Within r2SCAN shifted to the HSE06 gap, CaMg₂MnSe₄ (space group #139) is found to have a n(E ⊥ c) at 589 nm of 2.69 and an index of refraction for c-polarized light (589 nm) of 2.65. Within r2SCAN shifted to the HSE06 gap, CuScS₂ (space group #12) is found to have a n (λ = 589 nm, E at 6° to c) of 3.20, an index of refraction along b at a wavelength of 589 nm of 3.28 and a RI at 589 nm (almost normal to the bc plane) of 3.43. Within r2SCAN shifted to the HSE06 gap, NdTbCu₂O₂Te₂ (space group #99) is found to have a n(E ⊥ c) at 589 nm of 3.09 and an index of refraction for c-polarized light (589 nm) of 3.01. Within r2SCAN shifted to the HSE06 gap, Ra2Cu2O3 (space group C2/m) is found to have a refractive index along c* at a wavelength of 589 nm of 2.01, an index of refraction along b at a wavelength of 589 nm of 2.02 and a refractive index along the a axis at 589 nm of 2.04. Rb₂NaTiOF₅ (space group #107) was studied in r2SCAN shifted to the HSE06 gap, where its n(E ⊥ c) at 589 nm equals 1.52 and its index of refraction for c-polarized light (589 nm) equals 1.65. Within r2SCAN shifted to the HSE06 gap, Na₂MgSn (space group #194) is found to have a n(E ⊥ c) at 589 nm of 4.94 and an index of refraction for c-polarized light (589 nm) of 3.31. AuTaF₆ (space group #148) was studied in r2SCAN shifted to the HSE06 gap + spin-orbit coupling, where its n(E ⊥ c) at 589 nm equals 1.62 and its index of refraction for c-polarized light (589 nm) equals 1.68. RbLiNpSe3 (space group P21/m) was studied in r2SCAN+rVV10 shifted to the HSE06 gap, where its n(589 nm) at 31° from the a axis equals 2.26, its refractive index at 589 nm for light polarized at 13° to b equals 2.55 and its n (λ = 589 nm, E at 50° to c) equals 2.68. RbPaNpO₆ (space group #74) was studied in r2SCAN shifted to the HSE06 gap, where its refractive index along the a axis at 589 nm equals 1.98, its index of refraction along b at a wavelength of 589 nm equals 2.00 and its index of refraction for c-polarized light (589 nm) equals 1.99. BaGa2UCl8 (space group Pmmm) was studied in r2SCAN+rVV10 shifted to the HSE06 gap, where its refractive index along the a axis at 589 nm equals 2.13, its index of refraction along b at a wavelength of 589 nm equals 2.09 and its index of refraction for c-polarized light (589 nm) equals 2.05. Rb₃MnIn₃Br₈ (space group #166) was studied in r2SCAN+U+rVV10 shifted to the HSE06 gap, where its n(E ⊥ c) at 589 nm equals 1.96 and its index of refraction for c-polarized light (589 nm) equals 1.91. Within r2SCAN shifted to the HSE06 gap, Sr₂CmNbO₆ (space group #14) is found to have a refractive index at 589 nm nearly normal to the ab plane of 2.10, a n(589 nm) at 4° from the a axis of 2.11 and an index of refraction along b at a wavelength of 589 nm of 2.11.